DFT results

## Zn2InGa3O8 (space group R-3m)
DFT-PBEsol results
c33: 319.6 GPa
c44: 66.48 GPa
VRH Poisson's ratio: 0.310
longitudinal wave speed cL in a polycrystal: 6.574 km/s
aggregate shear-wave velocity VS: 3.448 km/s
Debye temperature ΘD from the average sound velocity: 517.3 K

## Ti3Mo3C4N2 (space group P4mm)
DFT-PBEsol results
c33: 680.4 GPa
c44: 149.4 GPa
VRH Poisson's ratio: 0.251
longitudinal wave speed cL in a polycrystal: 8.951 km/s
aggregate shear-wave velocity VS: 5.160 km/s
Debye temperature ΘD from the average sound velocity: 795.9 K

## SrPd2SiSb (space group I4mm)
DFT-HSE06 results
c33: 133.8 GPa
c44: 38.07 GPa
VRH Poisson's ratio: 0.321
longitudinal wave speed cL in a polycrystal: 4.326 km/s
aggregate shear-wave velocity VS: 2.223 km/s
Debye temperature ΘD from the average sound velocity: 269.3 K

## BaMgPtGe2 (space group I-4m2)
DFT-HSE06 results
c33: 111.0 GPa
c44: 52.70 GPa
VRH Poisson's ratio: 0.242
longitudinal wave speed cL in a polycrystal: 4.092 km/s
aggregate shear-wave velocity VS: 2.386 km/s
Debye temperature ΘD from the average sound velocity: 281.2 K

## SbAlF6 (space group R-3)
DFT-HSE06 results
c33: 55.04 GPa
c44: 33.36 GPa
VRH Poisson's ratio: 0.004
longitudinal wave speed cL in a polycrystal: 3.515 km/s
aggregate shear-wave velocity VS: 2.480 km/s
Debye temperature ΘD from the average sound velocity: 324.4 K

## BaSr2AlO (space group P4/mmm)
DFT-PBEsol results
c33: 75.78 GPa
c44: 27.52 GPa
directionally averaged bare plasma frequency: 2.810 eV
intraband plasma energy for polarisation parallel to the basal plane: 2.947 eV
intraband plasma frequency ωp (E ∥ c): 2.515 eV
direction-averaged ρλ: 21.15 10⁻¹⁶ Ω m²

## LaNb2Al4 (space group I4/mmm)
DFT-HSE06 results
c33: 197.4 GPa
c44: 64.22 GPa
VRH Poisson's ratio: 0.235
longitudinal wave speed cL in a polycrystal: 6.263 km/s
aggregate shear-wave velocity VS: 3.688 km/s
Debye temperature ΘD from the average sound velocity: 452.9 K

## BaSrCl4 (space group R-3m)
DFT-HSE06 results
c33: 46.52 GPa
c44: 17.39 GPa
VRH Poisson's ratio: 0.327
longitudinal wave speed cL in a polycrystal: 3.896 km/s
aggregate shear-wave velocity VS: 1.973 km/s
Debye temperature ΘD from the average sound velocity: 210.0 K

## SrCaZnN2 (space group I4mm)
DFT-PBEsol results
c33: 203.4 GPa
c44: 24.34 GPa
VRH Poisson's ratio: 0.279
longitudinal wave speed cL in a polycrystal: 5.577 km/s
aggregate shear-wave velocity VS: 3.087 km/s
Debye temperature ΘD from the average sound velocity: 397.0 K

## YAg2GaS4 (space group I-4)
DFT-PBEsol results
c33: 87.28 GPa
c44: 11.48 GPa
VRH Poisson's ratio: 0.421
longitudinal wave speed cL in a polycrystal: 4.189 km/s
aggregate shear-wave velocity VS: 1.546 km/s
Debye temperature ΘD from the average sound velocity: 183.2 K

## PdNiGa (space group P4/nmm)
DFT-PBEsol results
c33: 256.3 GPa
c44: 35.51 GPa
directionally averaged bare plasma frequency: 5.230 eV
intraband plasma energy for polarisation parallel to the basal plane: 5.377 eV
intraband plasma frequency ωp (E ∥ c): 4.925 eV
direction-averaged ρλ: 9.584 10⁻¹⁶ Ω m²

## Mg3Au4Zn (space group P4/mmm)
DFT-PBEsol results
c33: 108.8 GPa
c44: 59.18 GPa
VRH Poisson's ratio: 0.369
longitudinal wave speed cL in a polycrystal: 3.495 km/s
aggregate shear-wave velocity VS: 1.590 km/s
Debye temperature ΘD from the average sound velocity: 208.4 K

## CdTiTeO6 (space group P312)
DFT-PBEsol results
c33: 132.6 GPa
c44: 33.98 GPa
VRH Poisson's ratio: 0.330
longitudinal wave speed cL in a polycrystal: 5.670 km/s
aggregate shear-wave velocity VS: 2.855 km/s
Debye temperature ΘD from the average sound velocity: 413.1 K

## LaRh2Si2N (space group I4/mmm)
HISS results
c33: 380.8 GPa
c44: 81.59 GPa
VRH Poisson's ratio: 0.297
longitudinal wave speed cL in a polycrystal: 6.495 km/s
aggregate shear-wave velocity VS: 3.492 km/s
Debye temperature ΘD from the average sound velocity: 465.4 K

## V2Ag3 (space group I4/mmm)
DFT-PBEsol results
c33: 193.5 GPa
c44: 74.93 GPa
VRH Poisson's ratio: 0.368
longitudinal wave speed cL in a polycrystal: 4.791 km/s
aggregate shear-wave velocity VS: 2.189 km/s
Debye temperature ΘD from the average sound velocity: 296.9 K

## Ge3C (space group P-4m2)
DFT-PBEsol results
c33: 183.1 GPa
c44: 84.26 GPa
VRH Poisson's ratio: 0.234
empirical Vickers hardness estimate: 9.922 GPa
longitudinal wave speed cL in a polycrystal: 5.779 km/s
aggregate shear-wave velocity VS: 3.404 km/s

## SrSnN (space group P4/nmm)
DFT-HSE06 results
c33: 219.4 GPa
c44: 42.60 GPa
VRH Poisson's ratio: 0.255
longitudinal wave speed cL in a polycrystal: 4.544 km/s
aggregate shear-wave velocity VS: 2.605 km/s
Debye temperature ΘD from the average sound velocity: 312.2 K

## RbK2ReO4 (space group I-4)
LC-ωPBE results
c33: 29.21 GPa
c44: 12.81 GPa
VRH Poisson's ratio: 0.304
longitudinal wave speed cL in a polycrystal: 3.414 km/s
aggregate shear-wave velocity VS: 1.812 km/s
Debye temperature ΘD from the average sound velocity: 223.6 K

## K2GaF5 (space group P4/mmm)
SG4 results
c33: 102.8 GPa
c44: 5.75 GPa
VRH Poisson's ratio: 0.302
longitudinal wave speed cL in a polycrystal: 3.651 km/s
aggregate shear-wave velocity VS: 1.946 km/s
Debye temperature ΘD from the average sound velocity: 249.5 K

## WNbS3Te (space group P3m1)
rVV10 results
c33: 66.06 GPa
c44: 8.95 GPa
VRH Poisson's ratio: 0.281

## Ba2BiI (space group R-3m)
DFT-r2SCAN results
c33: 26.55 GPa
c44: 14.03 GPa
VRH Poisson's ratio: 0.256
longitudinal wave speed cL in a polycrystal: 2.620 km/s
aggregate shear-wave velocity VS: 1.500 km/s
Debye temperature ΘD from the average sound velocity: 137.2 K

## YZrBi (space group I4/mmm)
DFT-PBEsol results
c33: 154.1 GPa
c44: 39.65 GPa
VRH Poisson's ratio: 0.292
longitudinal wave speed cL in a polycrystal: 3.955 km/s
aggregate shear-wave velocity VS: 2.144 km/s
Debye temperature ΘD from the average sound velocity: 241.8 K

## Cd2ScBiO6 (space group R3)
PBE0+SOC results
c33: 196.1 GPa
c44: 70.55 GPa
VRH Poisson's ratio: 0.305
longitudinal wave speed cL in a polycrystal: 5.804 km/s
aggregate shear-wave velocity VS: 3.074 km/s
Debye temperature ΘD from the average sound velocity: 436.8 K

## BaMgF2 (space group R-3m)
DFT-PBEsol results
c33: 65.91 GPa
c44: 20.50 GPa
VRH Poisson's ratio: 0.330
longitudinal wave speed cL in a polycrystal: 4.316 km/s
aggregate shear-wave velocity VS: 2.175 km/s
Debye temperature ΘD from the average sound velocity: 254.2 K